Q: What does GGA-PBEsol give for the band of the skeletal bend at N bonded to two C, Hf and Mg (mixed with the Hf-N stretch of N bonded to two C, Hf and Mg; one mode per cell) at the reacting site after the step Mg-O-H* + Hf(NMe2)4 → Mg-O-Hf(NMe2)3* + HNMe2 (earlier: MgCp2 binds at O-H and loses Cp as CpH, then H2O replaces the grafted group's Cp with OH, releasing CpH) on hydroxylated (101) face of α-cristobalite SiO2 with 4.9 OH nm⁻² present as single silanols (lateral cell size 1.6 nm²) (remark: not checked against measurements; the product may have lower forms)?
A: The IR band intensity per simulation cell (electric field along the surface normal) is 1.9 km/mol.

Task: estimate the r²SCAN+rVV10 result for the band of the rock of GeH2 bonded to Ge (mixed with the wag of H bonded to Ge and Si; rock of GeH2 bonded to two Ge; one mode per cell) at the reacting site after the step Ge2H6(g) → Ge2H5* + H* (at the two atoms of one dimer (bare Si and bare Ge)) on clean, 2×1-reconstructed (001) face of silicon (lateral cell size 2.4 nm²) (remark: not checked against measurements; the product may have lower forms).
Answer: IR band intensity per simulation cell (electric field along the surface normal) 0.2 km/mol